Calculated properties

| formula | space group | system | functional | remark | Fermi-contact hyperfine coupling a for silicon-29 [MHz] | A_dip(²⁹Si) (A∥ = A_iso + 2A_dip) [MHz] |
|---|---|---|---|---|---|---|
| elemental silicon-I | - | Fe substitutional (FeSi), charge 0, spin 2, about Cs symmetry, nucleus: Si with 4 Si at 2.34 to 2.36 Å, 3.87 Å from the atom with the most spin, mean of 2 alike | r2SCAN on HSE06 geometries | the isotropic part lacks core polarization | -4.84 | -0.83 |
| 4H-carborundum | - | Zn at the Si position (ZnSi), 4H polytype, charge 0, spin 1, on the hexagonal site of Si, about Cs symmetry, nucleus: Si with 4 C at 1.87 to 1.90 Å, 1.87 Å from the atom with the most spin | DFT-HSE06 | the isotropic part lacks core polarization | 11.0 | -0.79 |
| zinc-blende SiGe | F-43m | vacancy of Si, an ordered alloy, charge +1, spin 1/2, about C3v symmetry, nucleus: Si with 4 Ge at 2.40 to 2.41 Å, 9.82 Å from the atom with the most spin, mean of 3 alike | DFT-HSE06 | sensitive to the k-mesh; rough, as it's sensitive to the k-mesh; the isotropic part lacks core polarization | -1.93 | -0.82 |
| alpha-quartz SiO2 | P3221 | Ag on Si's site, charge -2, spin 1/2, about C2 symmetry, nucleus: Si with 4 O at 1.56 to 1.65 Å, 3.16 Å from the atom with the most spin, mean of 2 alike | PBEsol on HSE06 geometries | the isotropic part lacks core polarization | 2.91 | -1.09 |
| β-Si3N4 | P63/m | O on N's site next to a vacancy of N, charge +1, spin 1/2, on the N site with 3 Si at a mean 1.73 Å and the N site with 3 Si at a mean 1.74 Å, about Cs symmetry, nucleus: Si with 3 N at 1.72 to 1.75 Å, 2.71 Å from the atom with the most spin | DFT-HSE06 | this charge is never the stable one; the isotropic part lacks core polarization | -242 | -19.0 |
| disilicon dinitride oxide | #36 | Fe at the Si position (FeSi), charge -2, spin 2, about C1 symmetry, nucleus: Si with 1 O at 1.56 Å and 3 N at 1.74 to 1.75 Å, 3.13 Å from the atom with the most spin | DFT-HSE06 | the isotropic part lacks core polarization | -5.51 | -0.59 |
| indium gallium zinc oxide | #10 | Si–Zn complex (SiGa–ZnGa), Ga and Zn ordered in rows, charge +1, spin 1/2, about C1 symmetry, nucleus: Si with 4 O at 1.64 to 1.68 Å, part of the defect, 5.18 Å from the atom with the most spin | PBEsol on HSE06 geometries | the isotropic part lacks core polarization | 0.22 | -0.07 |